According to r2SCAN+rVV10, the band of the symmetric N-C stretch of CH3 bonded to N (3 modes per cell) at the reacting site after the step O-H* + Hf(NMe2)4 → O-Hf(NMe2)3* + HNMe2 on 4H-SiC(0001), with one OH on each top Si atom (1.0 nm² cell) (remark: not checked against measurements; an idealized termination; the product may have lower forms) has an infrared intensity (per cell, field normal to the surface) of 120 km/mol.
At the HSE06 on r2SCAN geometries level, an O atom (bonded to 4 In; 2.93 Å from the defect) at an O vacancy with one H 2.6 Å away (charge -1; as H on metal; the missing O was bonded to 4 In; the metals nearest to the vacant site are In at 1.8 Å, In at 2.1 Å, In at 2.3 Å, In at 3.0 Å and In at 3.9 Å) in amorphous In2O3 (remark: such values missed their lab check; a learned potential made the glass; it may ionize in a larger cell; metals trap two of the electrons, and in HSE06 such forms are almost never as stable as charge +1) shows a quadrupole coupling C_Q of ¹⁷O of 3.34 MHz.
At the HSE06 level, Hf on Si's site next to interstitial O in beta-Si3N4 (P63/m) (in its lowest form at each charge) (remark: not checked against measurements) shows a change in formation energy at a hydrostatic volume change of -1.5% (charge 0) of 343 meV, a change in formation energy at a hydrostatic volume change of +1.5% (charge 0) of -338 meV, a change in formation energy at -2% biaxial strain in the (001) plane (charge 0) of 518 meV, a change in formation energy at +2% biaxial strain in the (001) plane (charge 0) of -573 meV, a change in formation energy at -1% strain under uniaxial stress along [100] in the most favourable orientation (charge 0) of 36 meV and a change in formation energy at +1% strain under uniaxial stress along [100] in the most favourable orientation (charge 0) of -116 meV.
At the harmonic transition-state theory on optB88-vdW//rev-vdW-DF2 level, the ALD surface step HCOOH* + I* → HCOO* + HI* on Mo(321) with 5.4 nm⁻² of preadsorbed I (in-plane cell area 1.11 nm²) (remark: the same calculation in rev-vdW-DF2 missed its lab check on clean surfaces' barriers; the layer rearranges into a higher form than its reference, and a lower one may exist; the path's real top is probably higher; only an estimate, as no saddle converged) shows a log10 of the forward rate constant in s⁻¹ (200 °C, per site at unit coverages) of 8.5, a log10 of the forward rate constant in s⁻¹ (300 °C, per site at unit coverages) of 9.6, a log10 of the forward rate constant in s⁻¹ (400 °C, per site at unit coverages) of 10.3 and a log10 of the backward rate constant in s⁻¹ (300 °C, per site at unit coverages) of 9.5.
According to rev-vdW-DF2, the reaction Ir(cod)(Cp)* → Ir(cod)* + (Cp)* on Ir(100) (cod: 1,5-cyclooctadiene) (remark: this method puts whole depositions too far uphill) has a reaction energy (each species adsorbed separately) of -3.95 eV.
According to PBEsol on HSE06 geometries, a Bi–P defect pair (Bi_Ge–P_Ge) in alpha-Ge (at the measured lattice, charge +1, spin 1/2, about Cs symmetry, nucleus: Ge with 3 Ge at 2.43 Å and 1 Bi at 2.70 Å, 4.48 Å from the atom with the most spin) (remark: this charge is never the stable one; rough, as it's sensitive to the k-mesh; the isotropic part lacks core polarization) has an isotropic ⁷³Ge hyperfine coupling a of -0.58 MHz and an axial ⁷³Ge hyperfine coupling b (A∥ = a + 2b) of -2.24 MHz.
According to r²SCAN, an O atom (bonded to 1 In and 2 Ga; 3.94 Å from the defect) at interstitial H (charge -1; as a hydroxyl; nearest metals Ga at 2.6 Å, In at 2.7 Å, In at 2.7 Å, In at 2.8 Å and Ga at 3.0 Å) in indium gallium oxide (amorphous, 2 In per 1 Ga) (remark: not checked against measurements; a learned potential made the glass; it may ionize in a larger cell; metals trap two of the electrons, and in HSE06 such forms are almost never as stable as charge +1; without the cell's charged background, about 0.2 eV higher per unit of positive charge; with the core hole its sign may differ) has an initial-state O 1s binding-energy shift (relative to its element's mean in the defect-free film) of -0.18 eV and an initial-state O 1s binding-energy shift (relative to the same atom without the defect) of -0.05 eV.
According to PW6B95-D3(BJ)//ωB97X-D3(BJ), the product complex (PC) of the gas-phase protolysis reaction Zr(N(CH3)2)4 + N2H4 → Zr(N(CH3)2)3(NH2NH) + HN(CH3)2 (spin multiplicity 1) (remark: not checked against measurements) has an enthalpy at 298 K relative to the separated reactants of -85.0 kJ/mol.
According to r2SCAN+rVV10, a shorted capacitor of wurtzite Zn0.67Mg0.33O (0001) between Zr-ended ZrN(111) electrodes (8 cation planes thick, ordered alloy with zigzag chains of the rarer cation, rock-salt ZrN strained to fit the film, single domain, planes counted from the interface that the polarization points away from) (remark: not checked against measurements; an interface reacted) has an out-of-plane polar cation-anion offset in cation plane 1 of 2.12 Å, an out-of-plane polar cation-anion offset in cation plane 2 of 0.59 Å, an out-of-plane polar cation-anion offset in cation plane 3 of 0.59 Å, an out-of-plane polar cation-anion offset in cation plane 4 of 0.58 Å, an out-of-plane polar cation-anion offset in cation plane 5 of 0.58 Å and an out-of-plane polar cation-anion offset in cation plane 6 of 0.57 Å.
According to optB86b-vdW on r2SCAN geometries, Be on Ta's site in Ta (Im-3m) (remark: not checked against measurements) has a solution energy (against bulk Be) of 1.08 eV.
According to PBEsol on r2SCAN+rVV10 geometries, substitutional F on the O site at the 180° domain wall lying in the (100) plane of tetragonal BaTiO3 (a and b locked to those of SrTiO3, defect with q = +1 at (0.5, 0.5, 0) (non-polar parent cell, fractional), A_wall = 65 Å² per defect) (remark: not checked against measurements; the defect partly reverses its neighbours; uncorrected for its images' field, which can attract the wall) has a binding energy to the wall (positive if they attract) of 0.032 eV and a size of its energy difference between the two domains of 0.000 eV.
At the one-shot HSE06 on r2SCAN+rVV10 orbitals and geometries level, an M-phase (P21/c) ZrO2 (001) film with 6 layers of metal ions and vacuum on both sides (2×1 cell, bare, 1 Y_Zr + 1 H_i per 54 Å² cell, dopants in the second cation layer) (remark: not checked against measurements; the k-mesh can miss a band edge) shows an ionisation energy (face near the dopants) of 8.57 eV, an ionisation energy (far face) of 8.87 eV, an electron affinity (face near the dopants) of 3.10 eV, an electron affinity (far face) of 3.40 eV and a theoretical band gap (counting any surface states) of 5.5 eV.
According to LAK on r2SCAN geometries, a Ga atom (bonded to 4 O; 3.12 Å from the defect) at interstitial H (charge -1; as a hydroxyl; nearest metals Zn at 2.6 Å, Zn at 2.7 Å, Ga at 2.7 Å, In at 2.8 Å and Ga at 2.9 Å) in amorphous In-Ga-Zn oxide (In:Ga:Zn = 1:3:2) (remark: such values missed their lab check; a learned potential made the glass; metals trap two of the electrons, and in HSE06 such forms are almost never as stable as charge +1) has a quadrupole coupling C_Q of ⁷¹Ga of -17.8 MHz.
At the r2SCAN+rVV10 level, the band of the Mo-O stretch of O bonded to Mo (one mode per cell) at the reacting site before the step O-H* + O-MoO2Cl* → (O)2MoO2* + HCl (earlier: MoO2Cl2 binds at O-H and loses Cl as HCl) on hydroxylated m-HfO2(001) with 7.6 bridging OH/nm² (in-plane cell area of 1.1 nm²) (remark: such values missed their lab check in r2SCAN+rVV10) shows a harmonic wavenumber of 993 cm-1 and a harmonic wavenumber with D in place of H of 993 cm-1.
At the r2SCAN+rVV10 on r2SCAN geometries level, an excess In atom in non-crystalline HfO2 (in charge state +3, mean value across supercells) (remark: not checked against measurements; a learned potential made the glass; a lower path may be missing) shows a barrier to migrate 10 Å from its lowest site of 3.77 eV.
According to r2SCAN + transition-state theory with a kT/h prefactor, a near-interface Si dangling bond backed by three Si, HfO2 on Si(001) (0.7 Å into the Si from interface 2, the lower (001) face of Si against HfO2, total charge 0, reaction: Si-H + NH3 → Si-NH2 + H2) (remark: one path at one site in one model; an end point may not be fully relaxed; more than one step, with one saddle converged; not checked against measurements) has a log10 of the zero-point-corrected forward rate per second (at 125 °C) of -0.7 and a log10 of the zero-point-corrected forward rate per second (at 400 °C) of 5.1.